DFT results

The reaction Ru(tmm)(CO)3 → Ru(tmm)(CO)2* + CO (Ru(tmm)(CO)3 = tricarbonyl(trimethylenemethane)ruthenium) at a full inhibitor layer of (tert-butyl)(dimethylamino)dimethylsilane (bound by SiMe2(tBu)(NMe2) + H* → SiC6H15* + C2H7N; 0.7 per nm²) on methylated a-SiO2 slab modeling SiOCH, bearing 2.8 Si-CH3 groups and 1.4 OH groups per nm² (supercell area of 1.45 nm²) was studied in r2SCAN+rVV10 (remark: not checked against measurements; a spectator ligand has slipped on or left its metal; from a constrained structure, not a true saddle; one patch of a glass that a learned potential made; the constraint may raise the top; the slab may have a lower form; the true top may be higher), where its apparent activation energy relative to the separated reactants equals 1.83 eV, its reaction barrier from the adsorbed state equals 2.41 eV and its inhibitor-induced shift in transition-state energy (inhibited minus uninhibited surface, each at its best site) equals 0.63 eV.